r²SCAN+rVV10 gives the (1 0 2) facet of CuZnTe2 (I-42d) a surface energy of 0.53 J/m². r²SCAN predicts that Mn5Ga2Si (I4/mmm) has a density of 7.15 g/cm³, an energy above competing phases of 47 meV/atom, a cohesive energy of 3.52 eV/atom and a states at Fermi level of 0.45 per eV per atom.